Crystal  Symmetry  System  Functional  Remark  Result
Nb3Te4  P63/m, no. 176  neutral Te vacancy (6-fold site), periodic cell with 28 atoms  r2SCAN meta-GGA  -  average DOS within approximately ±0.4 eV of the Fermi level 0.406 states/eV per atom
Fe2Co2PtNi(1 1 0) surface  P4/mmm, no. 123  4.1 Å slab  DFT (PBE)  -  ⟨dNN⟩ 2.382 Å; slab thickness between the outermost nuclei 2.264 Å; shortest interatomic contact 2.329 Å
NbWSe3Te  Pm, no. 6  Sb on the Te site (next to 3 W), on 1 of 4 sublattice sites  PBE+D3(BJ)  -  cell length a 5.893 Å; cell length b 3.373 Å; c-axis lattice parameter 12.92 Å; average distance from the dopant site to its 3 nearest neighbors 2.768 Å; relative change in mean atomic volume -0.980 %
CsBr  I4/mmm, no. 139  Te on the Br site, doped at 1 in 16, biaxially strained by -1.5% in the (001) plane  DFT (PBE)  doubtful  maximum atom-resolved spin moment 0.342 μB
C15 TaV2  Fd-3m  neutral Ta vacancy, 24-atom cell, Ta-rich  r2SCAN meta-GGA  -  formation enthalpy 5.81 eV
MoAlB MAB phase  Cmcm  neutral Al vacancy, 30-atom cell  DFT (PBEsol)  -  average DOS within approximately ±0.4 eV of the Fermi level 0.243 states/eV per atom
Cd2Mn3Te5(11-20) surface  R3m, no. 160  9.0 Å slab  DFT (PBEsol)  not the ground state  magnetic moment per atom 1.50 μ_B/atom
CuPt-type InGaAs2(11-20) surface  -  10.6 Å slab  PBEsol+D3  -  valence band maximum below the vacuum level 4.94 eV
InCl(0 0 1) surface  Cmcm, no. 63  9.0 Å slab  DFT (PBEsol)  -  valence band maximum below the vacuum level 5.14 eV
ScVGe4  F222  -  DFT (PBEsol)  -  cell length a 5.021 Å; cell length b 8.585 Å; c-axis lattice parameter 8.827 Å; density 6.746 g/cm^3; ⟨dNN⟩ 2.636 Å; shortest interatomic contact 2.635 Å
Zr2TiSnS5Se3  -  2D sheet  SevenNet-0 (machine-learned potential)  -  alloy formation energy referenced to the corresponding Zr2Sn2S5Se3 and Zr2Ti2S5Se3 sheets -2.166 meV atom⁻¹
W4TeS3Se4  Pm, no. 6  -  r2SCAN meta-GGA  doubtful  average electron effective mass 0.51 m0
Ta3Pb  Pm-3n, no. 223  -  PET-OMat-S (machine-learned potential)  -  volume per atom 19.4 Å^3/atom
GaSe  -  neutral Se-on-Ga antisite in a sheet, periodic cell with 36 atoms  WC  doubtful  vacuum work function 4.94 eV
TaNb2N3  P-6m2, no. 187  W on the Nb site, on 1 of 8 sublattice sites  DFT (PBE)  -  cell length a 2.951 Å; c-axis lattice parameter 8.650 Å; average distance from the dopant site to its 6 nearest neighbors 2.207 Å; relative change in mean atomic volume -0.575 %
Ga4AlAs5  R3m, no. 160  Si on the Ga site (site 4 of 4), on 1 of 16 sublattice sites  DFT (PBE)  -  substitutional energy 1.23 eV